compound	space group	system	theory	remark	result
Sc₆Ga₃O₂	No. 139	(001) surface plane	r2SCAN+rVV10	-	work function 3.3 eV
LaYO₂(O₂)	No. 12	-	r2SCAN	-	calculated bandgap energy 3.7 eV
HoRh₃As₂	No. 12	-	r2SCAN	-	formation enthalpy -0.9 eV atom⁻¹
W₂Mn₃Si	No. 194	(101̄0) surface plane	r2SCAN	-	γ_surf 2.5 J m-2
Ti₂GaGe₂Si	No. 51	spin-unpolarized	r2SCAN	-	formation enthalpy -0.5 eV atom⁻¹
AgGaTe2	I-42d	-	the study of doping limits (r2SCAN, against HSE06's band edges)	-	p-type Fermi-level pinning energy above the valence-band maximum -0.31 eV; n-type Fermi-level pinning position below the conduction band edge 0.32 eV
Y3AlSe6	Cmc21	-	the study of doping limits (r2SCAN+rVV10, against HSE06's band edges)	-	n-type Fermi-level pinning position below the conduction band edge 0.016 eV; p-type Fermi-level pinning energy above the valence-band maximum 0.14 eV
SbSiTe₃	No. 148	-	r2SCAN+rVV10	-	ρ 5.46 g/cm^3; energy above the lowest-energy combination of other phases -25 meV atom⁻¹; cohesive energy 3.16 eV atom⁻¹
MgZnO2	P3m1	neutral O vacancy, O-rich	HSE06	-	E_f 4.5 eV
Fe8VO4(PO4)7	P1	-	r2SCANh	-	r²SCANh bandgap Eg 3.63 eV; ΔEg (smallest vertical gap minus band gap, r²SCANh) 0.02 eV
Mg2ZrN2	P-3m1	-	r2SCAN+rVV10	-	atomic volume 14 Å³ per atom
MgIn2GeN4	I-42m	interstitial B	r2SCAN	-	volume occupied by a single inserted B atom 19.8 Å^3; B-induced change in net cell magnetic moment (one atom added) 0.00 μ_B
In₄Sb₃N	No. 215	-	r2SCAN	-	modulus of rigidity 13 GPa; Young's modulus 36 GPa
NaNbO₂	No. 194	(0001) surface plane	r2SCAN	-	E_vac − E_VBM 2.7 eV
Na3GaS3	P21/c	-	r2SCAN	-	ρ 2.51 g/cm^3; energy above the lowest-energy combination of other phases -1 meV atom⁻¹; cohesive energy 3.36 eV atom⁻¹
ZnHfN₂	No. 156	-	HSE06	-	calculated minimum vertical gap between the valence and conduction bands 3.77 eV; calculated band gap with SOC 3.32 eV
Bi₈Cd₁₆NbSb₇O₄₈	No. 146	-	r2SCANh	-	calculated band gap with SOC 3.02 eV; ρ 7.85 g/cm^3; energy above the lowest-energy combination of other phases 34 meV atom⁻¹
ThMn₂Co₃	No. 191	-	r2SCAN	-	ρ 9.46 g/cm^3; energy above the lowest-energy combination of other phases 109 meV atom⁻¹; cohesive energy 4.50 eV atom⁻¹; DOS at the Fermi level 0.96 per eV per atom
ScPdGa	No. 62	neutral point defect V(Ga), μ_Ga at the Ga-rich limit	r2SCAN	-	E_f 2.1 eV
neodymium iridate (Nd₂Ir₂O₇)	No. 227	-	r2SCAN	-	formation enthalpy -2.2 eV atom⁻¹
BaGa₂Se₄	No. 66	-	G0W0 from r2SCAN (with r2SCAN's spin-orbit coupling added)	-	minimum vertical band gap from one-shot GW with spin-orbit coupling 3.49 eV; calculated Eg,dir − Eg (G0W0+SOC) 0.20 eV
Pb2MgReO6	Fm-3m	-	r2SCAN	-	maximum local magnetic moment 0.48 μ_B; Js 0.09 T; Fermi-level spin polarization magnitude 96 %; energy change from FM to the most stable non-FM ordering 9 meV per magnetic atom
Ba₁₅TiP₄₈	No. 1	-	r2SCAN+rVV10	the magnetic order is undecided	maximum local magnetic moment 1.33 μ_B; Js 0.01 T; energy change from FM to the most stable non-FM ordering 0.0 meV per magnetic atom
luzonite-type InGa3P4	P-43m	-	r2SCAN	-	atomic volume 22 Å³ per atom